Calculated properties

| Compound | Space group | System | Method | Remark | Result |
|---|---|---|---|---|---|
| Cs2Te2 | #55 | mobile holes (h⁺) | r²SCAN with spin–orbit coupling | The undoped crystal's own electrons and holes change the coefficient by 10 μV/K or more up to 10¹⁸ per cm³ at 900 K, and the second set's often at heavier doping and lower temperature too. Those values hang on the gap, and on giving electrons and holes the same relaxation time. r2SCAN usually makes a gap too narrow. HSE06 gives these bands a gap of 1.74 eV | thermopower at 300 K for a doping level of 1e+18 cm⁻³ 511 uV/K; thermopower at 300 K for a doping level of 1e+19 cm⁻³ 316 uV/K; thermopower at 300 K for a doping level of 1e+20 cm⁻³ 146 uV/K; thermopower at 300 K for a doping level of 1e+21 cm⁻³ 75 uV/K |
| ZnCaO2 | #62 | electron carriers | r²SCAN with spin–orbit coupling | - | thermopower at 300 K for a doping level of 1e+18 cm⁻³ -365 uV/K; thermopower at 300 K for a doping level of 1e+19 cm⁻³ -179 uV/K; thermopower at 300 K for a doping level of 1e+20 cm⁻³ -52 uV/K |
| β-VAgO3 | #8 | mobile holes (h⁺) | HSE06 with spin–orbit coupling | The holes are so heavy that they may hop rather than move in bands, which the calculation assumes | thermopower at 300 K for a doping level of 1e+18 cm⁻³ 761 uV/K; thermopower at 300 K for a doping level of 1e+19 cm⁻³ 563 uV/K; thermopower at 300 K for a doping level of 1e+20 cm⁻³ 364 uV/K; thermopower at 300 K for a doping level of 1e+21 cm⁻³ 159 uV/K |
| Mg2CuLaS4 | #63 | electron carriers | HSE06 with spin–orbit coupling | - | thermopower at 300 K for a doping level of 1e+18 cm⁻³ -386 uV/K; thermopower at 300 K for a doping level of 1e+19 cm⁻³ -197 uV/K; thermopower at 300 K for a doping level of 1e+20 cm⁻³ -65 uV/K |
| AlPSe2S2 | P222 | electrons | r²SCAN with spin–orbit coupling | - | thermopower at 300 K for a doping level of 1e+18 cm⁻³ -549 uV/K; thermopower at 300 K for a doping level of 1e+19 cm⁻³ -353 uV/K; thermopower at 300 K for a doping level of 1e+20 cm⁻³ -178 uV/K; thermopower at 300 K for a doping level of 1e+21 cm⁻³ -62 uV/K |
| BaCaMgSbP | Cmc21 | holes | r²SCAN with spin–orbit coupling | The undoped crystal's own electrons and holes change the coefficient by 10 μV/K or more up to 10¹⁸ per cm³ at 900 K, and the second set's often at heavier doping and lower temperature too. Those values hang on the gap, and on giving electrons and holes the same relaxation time. r2SCAN usually makes a gap too narrow. HSE06 gives these bands a gap of 1.19 eV | thermopower at 300 K for a doping level of 1e+18 cm⁻³ 500 uV/K; thermopower at 300 K for a doping level of 1e+19 cm⁻³ 306 uV/K; thermopower at 300 K for a doping level of 1e+20 cm⁻³ 131 uV/K; thermopower at 300 K for a doping level of 1e+21 cm⁻³ 37 uV/K |
| Ag2SO3 | #14 | electron carriers | r²SCAN with spin–orbit coupling | - | thermopower at 300 K for a doping level of 1e+18 cm⁻³ -666 uV/K; thermopower at 300 K for a doping level of 1e+19 cm⁻³ -468 uV/K; thermopower at 300 K for a doping level of 1e+20 cm⁻³ -271 uV/K; thermopower at 300 K for a doping level of 1e+21 cm⁻³ -90 uV/K |
| MoW3Se4S4 | #156 | electron carriers | HSE06 with spin–orbit coupling | - | thermopower at 300 K for a doping level of 1e+18 cm⁻³ -485 uV/K; thermopower at 300 K for a doping level of 1e+19 cm⁻³ -289 uV/K; thermopower at 300 K for a doping level of 1e+20 cm⁻³ -110 uV/K; thermopower at 300 K for a doping level of 1e+21 cm⁻³ -35 uV/K |
| Bi3Ba4SbO12 | #12 | mobile holes (h⁺) | r²SCAN with spin–orbit coupling | The undoped crystal's own electrons and holes change the coefficient by 10 μV/K or more up to 10¹⁸ per cm³ at 900 K, and the second set's often at heavier doping and lower temperature too. Those values hang on the gap, and on giving electrons and holes the same relaxation time. r2SCAN usually makes a gap too narrow. HSE06 gives these bands a gap of 1.33 eV | thermopower at 300 K for a doping level of 1e+18 cm⁻³ 625 uV/K; thermopower at 300 K for a doping level of 1e+19 cm⁻³ 427 uV/K; thermopower at 300 K for a doping level of 1e+20 cm⁻³ 232 uV/K; thermopower at 300 K for a doping level of 1e+21 cm⁻³ 67 uV/K |
| Rb2H7P3O9 | P-1 | holes | HSE06 with spin–orbit coupling | The holes are so heavy that they may hop rather than move in bands, which the calculation assumes | thermopower at 300 K for a doping level of 1e+18 cm⁻³ 788 uV/K; thermopower at 300 K for a doping level of 1e+19 cm⁻³ 590 uV/K; thermopower at 300 K for a doping level of 1e+20 cm⁻³ 391 uV/K; thermopower at 300 K for a doping level of 1e+21 cm⁻³ 188 uV/K |
| Ca3As2P | P-62m | holes | HSE06 with spin–orbit coupling | - | thermopower at 300 K for a doping level of 1e+18 cm⁻³ 397 uV/K; thermopower at 300 K for a doping level of 1e+19 cm⁻³ 208 uV/K; thermopower at 300 K for a doping level of 1e+20 cm⁻³ 80 uV/K; thermopower at 300 K for a doping level of 1e+21 cm⁻³ 28 uV/K |
| PbO2 | #62 | electron carriers | HSE06 with spin–orbit coupling | - | thermopower at 300 K for a doping level of 1e+18 cm⁻³ -223 uV/K; thermopower at 300 K for a doping level of 1e+19 cm⁻³ -82 uV/K; thermopower at 300 K for a doping level of 1e+20 cm⁻³ -22 uV/K |